Computed values

HSE run on regular Si-N bond near the nitridated SiO2/4H-SiC interface on either polar face of 4H-SiC, 0.3 Å into the amorphous SiO2 from interface 1, the Si face, (0001), of 4H-SiC against nitrided SiO2, total charge 0, reaction: among the atoms of Si-N + HCl, a step that breaks Si-C and Cl-H and forms Si-Cl, Si-C and N-H (remark: one path at one site in one model; a more direct path may be much lower; more than one step, with one saddle converged; not checked against measurements) finished: energy of the transition state relative to the neutral site alone and HCl in the gas = 2.40 eV
r²SCAN run on oxygen vacancy (V_O) in the vicinity of the SiO2/Si(001) interface, 0.0 Å into the Si from interface 1, total charge 0, reaction: among the atoms of Si-Si + HCl, a step that breaks Si-Si and Cl-H and forms Si-H, Si-H and Si-Cl (remark: one path at one site in one model; a more direct path may be much lower; not checked against measurements) finished: energy of the transition state relative to the neutral site alone and HCl in the gas = 1.78 eV